{"compound": "L12 TaCo3", "space_group": "Pm-3m, No. 221", "system": "+1.5% biaxial strain in the (110) plane", "method": "r2SCAN+rVV10", "electronic density of states near the Fermi level (within about 0.2 eV) [states/eV per atom]": 0.725, "Fermi-surface average of vF [10⁵ m/s]": 2.950}
{"compound": "W2TiSi3", "space_group": "Cm, No. 8", "method": "PBEsol", "electronic density of states near the Fermi level (within about 0.2 eV) [states/eV per atom]": 0.381}
{"compound": "TiNbN2", "space_group": "P4/mmm, No. 123", "system": "+2.4% biaxial strain in the (110) plane", "method": "PBEsol", "electronic density of states near the Fermi level (within about 0.2 eV) [states/eV per atom]": 0.494, "Fermi-surface average of vF [10⁵ m/s]": 7.213, "energy difference ΔE with respect to the unstrained lattice [meV/atom]": 25.31, "mean in-plane stress (negative in compression) [GPa]": 16.49}
{"compound": "Ta2Nb3As5", "space_group": "C2/m, No. 12", "method": "WC", "electronic density of states near the Fermi level (within about 0.2 eV) [states/eV per atom]": 0.598}
{"compound": "black arsenic", "system": "+3% uniaxial strain along [001], other dimensions held", "method": "PBE+D3(BJ)", "electronic density of states near the Fermi level (within about 0.2 eV) [states/eV per atom]": 0.050, "energy difference ΔE with respect to the unstrained lattice [meV/atom]": 2.351, "σ (uniaxial, tension positive) [GPa]": 1.168}
{"compound": "Ni4Si3Ge", "space_group": "Pm, No. 6", "system": "-1.5% biaxial strain in the (010) plane", "method": "PBE", "electronic density of states near the Fermi level (within about 0.2 eV) [states/eV per atom]": 0.273, "energy difference ΔE with respect to the unstrained lattice [meV/atom]": 2.637, "mean in-plane stress (negative in compression) [GPa]": -2.073}
{"compound": "BaTaO3", "space_group": "Pm-3m, No. 221", "method": "PBEsol", "electronic density of states near the Fermi level (within about 0.2 eV) [states/eV per atom]": 0.228}
{"compound": "Ba2Si3Ge", "space_group": "Imm2, No. 44", "system": "+1.5% uniaxial strain along [010]", "method": "r²SCAN", "electronic density of states near the Fermi level (within about 0.2 eV) [states/eV per atom]": 0.303}
{"compound": "SiSn", "space_group": "Pmma, No. 51", "method": "PBEsol", "remark": "doubtful: the k-mesh, or the interpolation on it, may be too coarse", "electronic density of states near the Fermi level (within about 0.2 eV) [states/eV per atom]": 0.386, "Fermi-surface average of vF [10⁵ m/s]": 10.12}
{"compound": "Co3PtSi4", "space_group": "R3, No. 146", "system": "+1.2% shear strain between [0001] and [1-100]", "method": "RPBE", "electronic density of states near the Fermi level (within about 0.2 eV) [states/eV per atom]": 0.431}
{"compound": "hcp titanium", "method": "PBE", "electronic density of states near the Fermi level (within about 0.2 eV) [states/eV per atom]": 1.008, "Fermi-surface average of vF [10⁵ m/s]": 2.684}
{"compound": "Nb3ZrN4", "space_group": "Pm-3m, No. 221", "method": "r²SCAN", "remark": "doubtful", "electronic density of states near the Fermi level (within about 0.2 eV) [states/eV per atom]": 0.487}
{"compound": "MgLu2In", "space_group": "Fm-3m", "method": "PBEsol", "electronic density of states near the Fermi level (within about 0.2 eV) [states/eV per atom]": 0.677, "Fermi-surface average of vF [10⁵ m/s]": 3.667, "G_Hill [GPa]": 29.30, "modulus of elasticity (Hill average) [GPa]": 75.81, "elastic stiffness c11 [GPa]": 72.15, "elastic stiffness c12 [GPa]": 55.81}
{"compound": "CoNi", "space_group": "Pm-3m, No. 221", "experiment": "CoNi (Fm-3m): ordered moment = 1.8 μB (for Co, neutron diffraction)", "method": "LDA (VWN)", "electronic density of states near the Fermi level (within about 0.2 eV) [states/eV per atom]": 1.834, "Fermi-surface average of vF [10⁵ m/s]": 2.113, "electron spin polarization in an energy window around EF [%]": -78.67, "largest atomic spin magnetic moment [Bohr magnetons]": 1.629}
{"compound": "GaAlCO", "space_group": "P3m1, No. 156", "method": "LDA", "electronic density of states near the Fermi level (within about 0.2 eV) [states/eV per atom]": 0.082}
{"compound": "W2ZnAl", "space_group": "P4/mmm, No. 123", "method": "PW91", "electronic density of states near the Fermi level (within about 0.2 eV) [states/eV per atom]": 0.651, "Fermi-surface average of vF [10⁵ m/s]": 5.443}